{"formula": "Zn4TeS3", "sg": "#160", "case": "temperature: 300, grain: 20, mass of: Zn, mass: 32.1", "xc": "Boltzmann equation in r2SCAN+rVV10, with Zn's mass set to 32.1", "directionally averaged κ_L at 300 K from the r2SCAN phonon BTE with one element's mass altered [W m-1 K-1]": 12.67, "maximum directional κ_L at 300 K from the r2SCAN phonon Boltzmann transport equation with one element's mass modified [W m-1 K-1]": 15.08, "κ_lat along the lowest-conductivity axis (T = 300 K, BTE, r²SCAN, mass of one atomic species changed) [W m-1 K-1]": 7.85, "κ_lat anisotropy ratio (max/min) at 300 K from the r2SCAN phonon BTE with mass substitution on a single element": 1.92, "direction-averaged κ_L at 300 K without isotope scattering (r2SCAN phonon BTE, modified atomic mass for one element) [W m-1 K-1]": 13.30, "average phonon linewidth-to-frequency ratio at 300 K from the r2SCAN Boltzmann transport equation with the mass of one element modified [%]": 1.00}
{"formula": "iridium trioxide(10-11) surface", "sg": "#167", "xc": "DFT (r2SCAN)", "γ_surf [J/m²]": 1.20}
{"formula": "HfMoSi", "sg": "Pnma", "case": "(001) surface", "xc": "r2SCAN+rVV10", "γ_surf [J/m²]": 2.86}
{"formula": "MgAl2Ge2", "sg": "#164", "xc": "DFT (r2SCAN)", "plasma frequency anisotropy ω_p,mid/ω_p,max along the principal axes": 0.89, "flat-surface absorptance averaged over the solar spectrum [%]": 52, "light transmittance τ_v of a layer of thickness 10 nm under daylight illumination [%]": 16, "localised surface plasmon Q factor (−ε_1/ε_2) for 633 nm light": 0.00, "reflectance R at λ = 633 nm [%]": 48, "reflectance contrast between polarisations at 633 nm [points]": 5}
{"formula": "ZrNbFe4", "sg": "#216", "xc": "r2SCAN, quasi-harmonic to first order", "mean linear thermal expansion coefficient at 300 K from r2SCAN [ppm/°C]": 7.83, "linear thermal expansivity α averaged from 300 K to 1000 K using the r2SCAN meta-GGA [ppm/°C]": 8.3, "r2SCAN-calculated mean Grüneisen constant at 300 K": 1.27, "r2SCAN thermal pressure coefficient at 300 K [MPa/K]": 3.48}
{"formula": "In2O(PO4)", "sg": "#2", "xc": "Boltzmann equation in r2SCAN+rVV10", "ratio of coherence conductivity κ_c to total lattice thermal conductivity κ_L at 300 K (BTE with the r2SCAN functional) [%]": 6.31, "lattice thermal conductivity anisotropy ratio κ_max/κ_min at 300 K (BTE, r2SCAN)": 1.65, "lattice contribution to the thermal conductivity along the least conducting axis at 300 K, calculated by solving the BTE with the r²SCAN functional [W m-1 K-1]": 3.31, "mean relative spectral width of the phonon modes at 300 K from Boltzmann transport theory at the r²SCAN level [%]": 1.98, "lattice thermal conductivity (κ_xx + κ_yy + κ_zz)/3 at 300 K (r2SCAN, BTE) [W m-1 K-1]": 4.29}
{"formula": "calcium ferrite-type CaAl2O4", "xc": "DFT (r2SCAN)", "lattice thermal conductivity along the most conductive direction at 600 K (BTE, r2SCAN) [W m-1 K-1]": 10.53}
{"formula": "Ba2LaMn3O7", "sg": "#47", "xc": "DFT (r2SCAN)", "density ρ [g cm⁻³]": 6.19, "ΔE vs. competing phases [meV/atom]": 15, "cohesive energy of the solid [eV per atom]": 5.56, "DOS at E_F [per eV per atom]": 0.11}